formula & space group & case & functional & remark & ΔE_sub [eV] \\
\hline
Ga2Ti2O7 & P21/c & Al substituting for Ga, 1 in 8 & DFT-r2SCAN & doubtful: the cell isn't fully relaxed & -2.95 \\